Q: What does PET-MAD-S 1.6 (machine-learned potential) give for CdHgZnS3 (P3m1) (+2% biaxial strain in the (0001) plane, other dimensions held)?
A: The ΔE vs. the undeformed cell is 7.536 meV/atom and the avg. in-plane stress (+ = tension) is 2.464 GPa.

Task: estimate the PET-OMat-S (machine-learned potential) result for Ni3Ga4 (C2/m) (+1.5% shear strain between [010] and [100]).
Answer: ΔE vs. the undeformed cell 0.261 meV/atom and τ 0.353 GPa

Task: estimate the WC result for 2H-copper gallium oxide (-0.5% equibiaxial strain in (0001)).
Answer: ΔE vs. the undeformed cell 0.399 meV/atom and avg. in-plane stress (+ = tension) -1.253 GPa

Task: estimate the MACE-MPA-0 (machine-learned potential) result for monoclinic CoIrSi$_{2}$ (P2$_{1}$) (+1.2% uniaxial strain parallel to [001]).
Answer: ΔE vs. the undeformed cell 1.026 meV/atom and σ (uniaxial, tension positive) 2.229 GPa

Task: estimate the GGA-PBE result for monoclinic AlCrB$_{3}$ (Cm) (-3% equibiaxial strain in (001)).
Answer: ΔE vs. the undeformed cell 27.10 meV/atom and avg. in-plane stress (+ = tension) -16.59 GPa

Task: estimate the CHGNet 0.3.0 (machine-learned potential) result for wurtzite lithium fluoride (-1% equibiaxial strain in (11$\bar{2}$0)).
Answer: ΔE vs. the undeformed cell 0.268 meV/atom and avg. in-plane stress (+ = tension) -0.416 GPa

Q: What does GGA-PBE give for monoclinic HfSn$_{2}$GeN$_{4}$ (Cm) (applied [100]–[010] shear of +1.2%)?
A: The ΔE vs. the undeformed cell is 0.329 meV/atom and the τ is 0.557 GPa.

Task: estimate the LDA result for monoclinic Bi$_{2}$Sb$_{4}$Se$_{2}$Te$_{7}$ (C2/m) (+2.4% uniaxial strain parallel to [010]).
Answer: ΔE vs. the undeformed cell 2.966 meV/atom and σ (uniaxial, tension positive) 1.282 GPa

Q: What does GFN1-xTB (tight binding) give for tetragonal Al$_{2}$GaPAs$_{2}$ (I$\bar{4}$m2) (+3% equibiaxial strain in (001))?
A: The ΔE vs. the undeformed cell is 10.10 meV/atom and the avg. in-plane stress (+ = tension) is 2.282 GPa.

Task: estimate the GGA-PBE result for WMoO6 (P4/n) (+1% biaxial strain in the (001) plane).
Answer: ΔE vs. the undeformed cell 0.591 meV/atom and avg. in-plane stress (+ = tension) 1.039 GPa

Task: estimate the MACE-MPA-0 (machine-learned potential) result for orthorhombic NbZrHf$_{2}$O$_{8}$ (Pmm2) (+1.2% equibiaxial strain in (010)).
Answer: ΔE vs. the undeformed cell 2.586 meV/atom and avg. in-plane stress (+ = tension) 2.955 GPa

Q: What does GGA-PBEsol give for cubic ordered Sn$_{0.75}$Si$_{0.25}$C (P$\bar{4}$3m) (+0.75% equibiaxial strain in (001))?
A: The ΔE vs. the undeformed cell is 1.212 meV/atom and the avg. in-plane stress (+ = tension) is 1.863 GPa.